- a-SiO2 terminated by OH at an areal density of 4.1 nm⁻², band of the wag of CH2 bonded to C and N (mixed with the umbrella of CH3 bonded to C; 2 modes per cell) at the reacting site before the step O-H* + (O)2Hf(NEtMe)2* → (O)3Hf(NEtMe)* + HNEtMe (earlier: Hf(NEtMe)4 binds at O-H and loses NEtMe as HNEtMe, then the grafted group loses NEtMe as HNEtMe to another O-H), lateral cell size 1.5 nm²: r2SCAN+rVV10 (remark: such values missed their lab check in r2SCAN+rVV10; one small patch, and a learned potential made the glass) harmonic wavenumber (intensity-weighted mean) 1381 cm-1
- Al(CH3)3* → Al(CH3)2* + CH3* on Al/Sc-terminated Al3Sc(111) with 10.3 Sc/nm² preadsorbed, simulation cell of 1.16 nm² in the surface plane: harmonic transition-state theory on r2SCAN+rVV10//rev-vdW-DF2 (remark: the same calculation in rev-vdW-DF2 missed its lab check on clean surfaces' barriers; may include the slab's own magnetism; the barrier may be too high, as the path starts above the reactants' lowest state) log10 of the backward rate constant in s⁻¹ (300 °C, per site at unit coverages) 6.1
- an extra Br atom in amorphous TaN, mean over cells, without zero-point energy: r²SCAN (remark: not checked against measurements; a site's energy may be too low, if the glass itself settled; a most stable site has a host atom moved to another place, and a lower one may have been missed; a cell of the glass isn't fully settled; a learned potential made the glass) solution energy at the most stable site (per atom, from Br2 gas) 0.20 eV
- organosilicate glass (SiCOH) with one methyl group to three Si (modelled as Si30C10O55H30), reaction Si-O + CH3OH → Si-OCH3 + H-O of one molecule with one Si-O bond, at one 1.6 Å bond picked as typical, with the attacked Si bonded to 4 O, and the leaving O to 2 Si at an angle of 147° to the bond: PBE0-D3(BJ) on r2SCAN+rVV10 geometries (remark: barely checked against measurements; the glass is a bond-switching model; probably about 0.2 eV too low, to judge by coupled cluster on molecules; leaves out any barrier to the bond's final parting) transition-state energy (relative to the free gas and the empty glass) 1.81 eV, activation barrier (from the molecule's lowest state beside the bond) 2.09 eV
- germanium, complex of lithium in an interstitial position and a tin substitutional, at the measured lattice, charge +1, atom: Sn with 4 Ge at 2.57 to 2.63 Å and 1 Li at 2.89 Å, part of the defect: r2SCAN ΔSCF (remark: such values missed their lab check, which had only other elements; one k-point can split like atoms by about 0.3 eV) core-level Sn 3d binding-energy shift (relative to Sn on Ge's site at charge 0) 0.29 eV, initial-state part of the Sn 3d shift (relative to Sn on Ge's site at charge 0) 0.31 eV, final-state (screening) part of the Sn 3d shift (relative to Sn on Ge's site at charge 0) -0.02 eV
- potassium interstitial in amorphous W2C, relaxed from the largest voids, site-averaged: RPBE on r2SCAN geometries (remark: the same calculation in r2SCAN missed its lab check; a learned potential made the glass; an estimate, as the glass settled further at some sites; other atoms move most in some hops; single hops understate the barrier to diffusion) solution energy at the easiest hop's saddle (against bulk K) 8.87 eV
- beta-gallia [C2/m, no. 12], complex of a gallium vacancy defect and sulfur incorporated on the oxygen sublattice, Ga site with 4 O neighbours at a mean 1.84 Å and O site with 3 Ga neighbours at a mean 1.91 Å, magnetic moment 0 μ_B at q = -1 and 1 μ_B at q = -2, metastable configuration at q = -1: DD-r2SCAN (remark: the same atoms are lower as another defect; one charge is never the lowest (negative U)) transition level above valence band (-1/-2) 3.21 eV, transition level below conduction band (-1/-2) 2.33 eV
- Al3InAs4 [P-43m, no. 215], germanium incorporated on the arsenic sublattice, ordered alloy, under the most favorable growth conditions for the defect, Δμ_Ge = 0 eV and Δμ_As = -0.78 eV relative to the elemental phases: r2SCAN with HSE06 band edges (remark: the defect may not keep this charge in a larger cell; not checked against measurements) formation energy with Fermi level at valence band top (charge +2) 1.86 eV
- antiferrodistortive strontium titanium oxide, iridium incorporated on the titanium sublattice, net magnetization 3 μB (q = +2), 2 μB (q = +1): HISS + one-dimensional multiphonon theory with HSE06 coupling (remark: depends on the cell's size; may include a distortion of the host itself; from an extrapolated curve; other routes probably dominate; such values missed their lab check badly, and real capture can be far faster) direct multiphonon capture cross-section at 300 K (electron capture at charge +2) 1.1e-20 cm²
- reaction NiCp(NO)* → Ni(cyclo[CCHCHCHCH])(NO)* + H* on Al/Ni-terminated NiAl(110) precovered with 3.0 (Cp) per nm², simulation cell of 1.64 nm² in the surface plane: harmonic transition-state theory on r2SCAN+rVV10//rev-vdW-DF2 (remark: the same calculation in rev-vdW-DF2 missed its lab check on clean surfaces' barriers; any barrier to entering the layer is left out; may be too fast, as any rise to the separated fragments isn't counted) log10 of the reaction probability per collision from the gas (300 °C, if the layer doesn't block it) -3.3
- (100)-oriented silicon (2×1 surface, 1 NH2 + 1 H on each dimer, all NH2 on one side of the dimer row), etch step (*Si)2(*SiH)Si(NH2) + HCl(g) → (*Si)2(*SiH)SiCl + NH3(g) (HCl replacing NH2), periodic slab with a lateral area of 1.18 nm²: HSE06-D3(BJ)//r2SCAN+rVV10 with a ωB97M-V cluster correction (remark: r2SCAN+rVV10 missed its lab check on barriers; a higher saddle may lie on the way; a proton is already shared or passed in the adsorbed state; the saddle covers only a later part of the step) activation barrier (from the adsorbed state) 0.32 eV
- HZO [Pc, no. 7], complex of gallium incorporated on the hafnium sublattice and gallium incorporated on the hafnium sublattice, polar orthorhombic phase, Hf and Zr in alternate (001) planes, charge -1, spin 1/2, about C1 symmetry, nucleus: Ga with 6 O at 1.90 to 2.16 Å, part of the defect, 1.9 Å from the atom with the most spin: DD-PBE0 on HSE06 geometries (remark: this charge is never the stable one) quadrupole coupling eQVzz/h of ⁶⁹Ga -19.2 MHz, net spin on the atom (in its Voronoi cell) -0.010 electrons
- wurtzite SrO alloyed with Be, 1 Be for Sr in 16 formula units, fully optimized at 0 GPa: PBEsol (remark: not checked against measurements; the wurtzite cell's phonons weren't tested) energy relative to the rock-salt phase 135.4 meV per formula unit
- alpha-aluminium oxide, complex of zirconium incorporated on the aluminum sublattice and carbon incorporated on the oxygen sublattice, charge 0, spin 1/2, about C1 symmetry, nucleus: Al with 6 O at 1.85 to 1.98 Å, 4.56 Å from the atom with the most spin: r2SCAN on HSE06 geometries quadrupole coupling eQVzz/h of ²⁷Al 2.05 MHz, net spin on the atom (in its Voronoi cell) 0.003 electrons
- Ir(111) with no preadsorbed species, band of the bend of IrH bonded to 9 Ir (the higher in wavenumber of 2 such; one mode per cell) at the reacting site after the step Pt(MeCp)Me3 → C9H15Pt* + H* (Pt(MeCp)Me3 dissociates at a C-H bond of the ring's methyl), lateral cell size 1.0 nm²: PBEsol (remark: not checked against measurements; the product may have lower forms) infrared intensity (per cell, field normal to the surface) 0.0 km/mol
- the gas-phase abstraction Ru(cymene)(tmm) + CH3 → Ru(cyclo[C(CH(CH2)(CH3))CHCHC(CH3)CHCH])(tmm) + CH4, cymene: p-cymene, tmm: trimethylenemethane: r2SCAN-D4//ωB97X-D3(BJ) (remark: the same calculation in ωB97M-V missed its lab check on transition metals' reaction enthalpies) reaction enthalpy at 298 K -17.8 kJ/mol
- zirconium trialuminide(101) [I4/mmm, no. 139], D023 structure, 15.6 Å slab, with a stepped cut in a cell of 8.00 × 9.06 Å at 77°, on one of the slab's two faces, for the Zr atom 0.88 Å below the outermost atom: r²SCAN Bader charge 0.93 e, shortest Zr-Al distance 2.813 Å
- amorphous indium gallium zinc oxide with an atomic ratio of In:Ga:Zn = 3:1:2, O atom (bonded to 2 In and 1 Ga; 3.22 Å from the defect) at an O vacancy holding one H (charge +1; as H on metal; the missing O was bonded to 1 In and 2 Zn; nearest metals Zn at 1.9 Å, Zn at 2.0 Å, In at 2.1 Å, In at 3.3 Å and Ga at 3.4 Å): LAK on r2SCAN geometries (remark: such values missed their lab check; a learned potential made the glass) quadrupole coupling C_Q of ¹⁷O 4.43 MHz
- amorphous InGaO_x (In/Ga = 1/2), O atom (neighbours Ga at 1.84 Å (which has 4 O), Ga at 1.92 Å (5 O), Ga at 1.98 Å (6 O)), melt-quench model no. 4, without defects, 1 eV smearing, energy calibration from the experimental ZnO peak position: r2SCAN with a full core hole (remark: such values missed their lab check; a learned potential made the glass) onset of the O K-edge absorption (where the cross-section reaches 0.25 Mb) 532.80 eV, centroid of the O K-edge absorption (over 528 to 548 eV) 538.92 eV, peak energy of the O K-edge absorption (1st of 3 peaks) 534.6 eV, peak energy of the O K-edge absorption (2nd of 3 peaks) 539.9 eV, peak energy of the O K-edge absorption (3rd of 3 peaks) 545.1 eV
- c-boron phosphide, erbium incorporated on the boron sublattice: DD-RSH-CAM distance from the Er atom to its nearest neighbour, P (charge +1) 2.43 Å, displacement of the Er atom from the lattice site (charge +1) 0.82 Å, distance from the Er atom to its nearest neighbour, P (charge 0) 2.47 Å, displacement of the Er atom from the lattice site (charge 0) 0.82 Å
- amorphous GaZnO_x (Ga/Zn = 1/2), O atom (of a hydroxyl; neighbours Zn at 1.91 Å (which has 4 O), Zn at 1.96 Å (4 O); H at 0.984 Å; 0.98 Å from the defect) at interstitial H (charge +1; as a hydroxyl; nearest metals Zn at 2.3 Å, Zn at 2.4 Å, Ga at 2.5 Å, Zn at 2.8 Å and Zn at 3.0 Å), 1 eV smearing, energy calibration from the experimental ZnO peak position: r2SCAN with a full core hole (remark: not checked against measurements; a learned potential made the glass) peak cross-section of the O K-edge absorption (1st of 2 peaks) 1.31 Mb, peak cross-section of the O K-edge absorption (2nd of 2 peaks) 0.45 Mb
- reaction Ti(N(CH3)2)2Cl2* + SiH3* → Ti(N(CH3)2)2Cl* + SiH3Cl* on Si-terminated C49-TiSi2(021) (axes a < c < b): harmonic transition-state theory on optB88-vdW//rev-vdW-DF2 (remark: the same calculation in rev-vdW-DF2 missed its lab check on barriers) log10 of the forward rate constant in s⁻¹ (200 °C, per site at unit coverages) 1.4, log10 of the forward rate constant in s⁻¹ (300 °C, per site at unit coverages) 3.3, log10 of the forward rate constant in s⁻¹ (400 °C, per site at unit coverages) 4.7, log10 of the backward rate constant in s⁻¹ (300 °C, per site at unit coverages) 10.4
- bare (0001)-oriented ruthenium surface, ordered monolayer of the carboxylic acid C12H25NO2 (R-COOH → RCOO* + ½ H2, R = 11-aminoundecyl), Γ = 4.54 molecules nm⁻², 2/cell: optB88-vdW on rev-vdW-DF2 geometries (remark: this kind of calculation missed its lab check; such changes were mostly too negative; noisy by about 0.05 eV) change in work function on coating -2.39 eV
- interfacial O-vacancy–NH complex at the monoclinic HfO2(001)/amorphous SiO2 interface, located in the monoclinic-phase HfO2, 0.7 Å off interface #1: HSE06 (remark: one site in one model; this method missed its lab check) transition level above valence band of monoclinic HfO2 (+2/0) 2.18 eV